Computed values

P replacing Si at the coincidence-lattice interface between Si-terminated CoSi$_{2}$(111) and N-terminated TaN(0001) in the WC structure, one solute atom per 0.86 nm², matched at 7:12 surface cells, rotated by 10.9°, TaN strained by -2.2% and -2.2%
functional: r²SCAN
remark: not checked against measurements; an idealized interface, with no sites tried inside the TaN; a lower structure may exist; the clean interface may be only metastable; the conductor would break within itself first; the fracture surfaces are metastable
energy to move a solute from a substitutional site in bulk CoSi$_{2}$ to the CoSi$_{2}$ fracture surface (negative if bound): -0.88 eV

carbon substituted for silicon at the coincidence interface between silicon-terminated CoSi$_{2}$(111) and ruthenium (0001), one solute atom per 0.86 nm², matched at 7:13 surface cells, rotated by 5.2°, Ru strained by 2% and 2%
functional: r²SCAN
remark: not checked against measurements; an idealized interface, with no sites tried inside the Ru; the conductor would break within itself first
energy to move a solute from a substitutional site in bulk CoSi$_{2}$ to the CoSi$_{2}$ fracture surface (negative if bound): -0.86 eV

Sb_Si substitutional defect at the coincidence-site-lattice interface of Si-terminated CoSi$_{2}$(111) with β-phase Si$_{3}$N$_{4}$(0001), one solute atom per 0.49 nm², matched at 4:1 surface cells, rotated by 0°, Si3N4 strained by -1.2% and -1.2%
functional: r²SCAN
remark: not checked against measurements; an idealized interface, with no sites tried inside the Si3N4; the fracture surfaces are metastable
energy to move a solute from a substitutional site in bulk CoSi$_{2}$ to the CoSi$_{2}$ fracture surface (negative if bound): -2.41 eV

phosphorus substituted for silicon at the coincidence interface between silicon-terminated CoSi$_{2}$(111) and titanium (0001), one solute atom per 0.86 nm², matched at 7:12 surface cells, rotated by 10.9°, Ti strained by -2.2% and -2.2%
functional: r²SCAN
remark: not checked against measurements; an idealized interface, with no sites tried inside the Ti; the partner has distorted; the fracture surfaces are metastable; the host has moments that may be an artifact; the interface was relaxed in a higher electronic state; the conductor would break within itself first
energy to move a solute from a substitutional site in bulk CoSi$_{2}$ to the CoSi$_{2}$ fracture surface (negative if bound): -0.87 eV